DFT results

1. Nb4MoGa (P4/mcc), on the lattice of Hf4MoGa: DFT (r2SCAN) mean distance to the nearest neighbour 2.792 Å, mean distance from the Nb site to its 15 nearest neighbours 3.246 Å
2. TeO2 (Ima2), +3% shear strain between [001] and [100]: DFT (r2SCAN) mean distance to the nearest neighbour 1.883 Å, shortest distance from O to its first shell of neighbours 1.857 Å, longest distance from O to its first shell of neighbours 2.134 Å
3. TiReSe4, sheet: DFT (r2SCAN) mean distance to the nearest neighbour 2.516 Å, height between the outermost atoms 3.292 Å, lattice constant a 3.342 Å, lattice constant b 5.889 Å, mean distance from the Ti site to its 6 nearest neighbours 2.551 Å
4. NaLi2Rh3Se6 (R-3, No. 148), cell parameters taken from NaLi2Rh3S6: hybrid DFT (HSE06) mean distance to the nearest neighbour 2.483 Å, mean distance from the Se site to its 6 nearest neighbours 2.547 Å